Calculations on cubic Sc<sub>3</sub>AuC [Pm-3m] with DFT-r2SCAN yield a site moments (Sc) of 0.14 μB and a site moments (Au) of 0.11 μB. Calculations on tetragonal TiMnAu<sub>4</sub> [P4/mmm] with DFT-r2SCAN yield a site moments (Ti) of -0.72 μB and a site moments (Mn) of 4.20 μB. With DFT-r2SCAN, we obtain for cubic FeP<sub>3</sub> [Im-3] a site moments (Fe) of 0.91 μB. Calculations on cubic Ni<sub>3</sub>FeSe<sub>4</sub> [P-43m] with DFT-r2SCAN yield a site moments (Ni) of -0.70 μB, a site moments (Fe) of 2.70 μB and a site moments (Se) of -0.08 μB.